DFT results

Compound, Symmetry, Case, Theory, Remark, Result
a bilayer of PtSSe (S-Pt-Se from the bottom) on ZrS2 in AbC AbC stacking, -, "sites lettered from the bottom, anions in capitals, strained to a common lattice", DFT (LDA), not checked against measurements, calculated band gap Eg 0.39 eV
Cl interstitial in an amorphous In-Ga mixed oxide (In:Ga = 3:1 by moles of metal), -, "site average, EF at the conduction-band edge, referenced to ½Cl2", DFT (r2SCAN), a learned potential made the glass; not checked against measurements, "defect formation energy, q = -1 -0.03 eV"
"Si(100)-(2×1), with one H on each dimer atom", -, "reaction Si-H* + SiH2(NHtBu)2 → Si-NHtBu* + SiH3(NHtBu) (ligand's swap with surface hydrogen), 1.18 nm² cell", r²SCAN+rVV10, so low a frequency is only rough, imaginary wavenumber of the transition state (lower limit) 80 cm^-1
O adatom layer on the (100) face of iridium, -, surface cell area 1.19 nm², r²SCAN+rVV10//rev-vdW-DF2, -, "adlayer formation energy per adsorbate at 0.8/nm², with gas-phase O2 as the reference state -2.18 eV; adlayer formation energy per adsorbate at 2.5/nm², with gas-phase O2 as the reference state -2.22 eV; adlayer formation energy per adsorbate at 5.0/nm², with gas-phase O2 as the reference state -2.24 eV; adlayer formation energy per adsorbate at 7.6/nm², with gas-phase O2 as the reference state -2.14 eV; adlayer formation energy per adsorbate at 10.1/nm², with gas-phase O2 as the reference state -1.93 eV; adlayer formation energy per adsorbate at 13.4/nm², with gas-phase O2 as the reference state -1.78 eV"
Hf-N cleavage by aqueous HF2⁻ etchant on surface-oxidized Hf nitride (surface cluster model HfF3-NH2), -, "3 extra explicit H2O, [etchant] = 1 M, incoming ligand coordinates to the metal first", ωB97M-V/SMD//B3LYP-D4, "this method missed its lab check; the metal has fewer neighbors than in many solids, so may react far more easily than its film; the metal may hold too few waters; ωB97M-V's barriers on metals are below measured ones", "free energy of activation ΔG_act (25 °C, max. rise from reactants or any prior minimum) 45.1 kJ/mol; decadic logarithm of the Eyring–Polanyi rate per bond in s⁻¹ at 25 °C with etchant at 1 mol dm⁻³ 4.9"
N diffusion along a Σ9 symmetric tilt grain boundary in bcc W with (114) boundary plane and [1-10] tilt axis, -, -, DFT (r2SCAN), this method missed its lab check, N interstitial migration barrier along [1-10] 0.94 eV; N interstitial migration barrier along [22-1] 2.99 eV
wurtzite GaN, P63mc, "Nb on Ga's site, charge +1, 1 unpaired electron", HSE06 (partly with r²SCAN force constants) + T-matrix, "not checked against measurements; the defect's scattering is probably a little low; a charged defect's resonance can depend on the cell's size; leaves out scattering by the defect's spin or reorientation; from a small supercell, whose images affect the defect strongly", "lowest resonant phonon-scattering frequency, sharp or broad, from the scattering phase shifts 2.3 THz"
"AlN(10-10), with one NH2 on each top Al and one H on each top N", -, "reaction N-H* + AlHMe2 → N-AlMe2* + H2 (first ligand exchange), 0.93 nm² cell", rev-vdW-DF2//r²SCAN+rVV10, not checked against measurements, "E_ads before reaction (negative = bound) -1.51 eV; energy of reaction between isolated reactants and isolated products -1.87 eV; reaction energy at the most stable site found, from separated reactants to separated products -2.13 eV; E_rxn with the gaseous product still adsorbed, relative to the separated reactants -0.82 eV"